formula & space group & functional & remark & magnetic moment [μB per atom] \\
\hline
CePd3Ga2 & P6/mmm & DFT (PBE) & - & 0.2 \\
HgHfSe2 & P-3m1 & r2SCAN+rVV10 & - & 0.0 \\
CaFe11O16 & P1 & r2SCAN+U & the magnetic order is undecided & 0.0 \\
BaMn2SnBi & P4/nmm & DFT (r2SCAN) & - & 0.0 \\
Cs3RbAl4Cl16 & Pm & DFT (r2SCAN) & - & 0.0 \\
pyrochlore Y2Ti2O7 & - & DFT (r2SCAN) & - & 0.0 \\
K2CoBr4 & P2_1/m & DFT (r2SCAN) & - & 0.0 \\
Te2Br & Cm & r2SCAN+rVV10 & - & 0.0 \\
Mg2ScTaO6 & R3 & hybrid DFT (HSE06) & - & 0.0 \\
Sr3BiO3Br3 & R3m & HSEsol & - & 0.0 \\
ZnInAlSe4 & I-4 & hybrid DFT (HSE06) & - & 0.0 \\
KSrCrF6 & P31c & r2SCAN+U & the magnetic order is undecided & 0.3 \\
double perovskite Ba2TmNbO6 & - & DFT (PBE) & 4f moments left out & 0.0 \\
CaNd2Te4 & R-3m & DFT (PBE) & 4f moments left out & 0.0 \\
Ba2Co2O5 & P2_1 & r2SCAN+U & - & 0.0 \\
Na4OI2 & I4/mmm & hybrid DFT (HSE06) & - & 0.0 \\
CrFe2SnGe2 & Cmmm & DFT (r2SCAN) & - & 1.0 \\
FeMoCl6 & P-62m & r2SCAN+U+rVV10 & - & 0.0 \\
YCo4B4 & P4_2/nmc & DFT (PBEsol) & - & 0.0 \\
AgBrCl8 & Pccm & DFT (PBE) & - & 0.0 \\
RbMo2Br4Cl3 & C2 & r2SCAN+U & - & 0.0 \\
RhPdBi4 & I422 & DFT (r2SCAN) & - & 0.0 \\
LiV2O4 & Pmc2_1 & DFT (r2SCAN) & - & 0.4 \\
YMg2Ir3 & P-3m1 & DFT (r2SCAN) & - & 0.0 \\
TiICl2 & P1 & r2SCAN+U & - & 0.2 \\
Hf5Pt3B & P6_3/mcm & r2SCAN+rVV10 & - & 0.0 \\
trirutile Cr2WO6 & - & r2SCAN+U+rVV10 & - & 0.0 \\
CrThOsO6 & P312 & r2SCAN+U & - & 0.0 \\
chalcopyrite LiInTe2 & - & r2SCAN+rVV10 & - & 0.0 \\
Na3MgNi4O8 & P2/m & DFT (r2SCAN) & the magnetic order is undecided & 0.0 \\
NaMn5O8 & Cm & DFT (r2SCAN) & - & 0.3 \\
BeFe2O4 & Fd-3m & PBE+U & - & 0.0 \\